Calculated properties

Compound, Space group, Case, Functional, Remark, Specific surface energy [J m-2]
tetragonal SrRhGe3 (100), #107, 4.4 Å film, HISS, doubtful: it includes the strain energy of another functional's geometry, 0.97
BaAuIn2Ge, I4mm, "(100) surface, 7.0 Å film", HSEsol, doubtful: it includes the strain energy of another functional's geometry, 0.76
hexagonal NbNi3 (0001), #194, 8.5 Å film, PET-OMat-S (machine-learned potential), -, 2.03
tetragonal V2WRh (110), #123, 6.4 Å film, SevenNet-0 (machine-learned potential), -, 2.69